First-principles data

At the r2SCAN level, Mg$_3$MnNi$_8$ (No. 160) shows a saturation magnetization of 0.57 T and a DOS spin polarization at E$_F$ of -51 %.
At the r²SCAN shifted to the HSE06 gap with spin–orbit coupling level, Rb2PbCd2Te4 (C2/m) shows a n$_∞$ of 2.73, an electronic contribution to the dielectric constant of 7.47, a 589 nm refractive index of 3.29, a long-wavelength Δn of 0.101, a Δn(589 nm) of 0.208 and an optical absorption edge at 1 μm⁻¹ (direct transitions only) of 1.87 eV.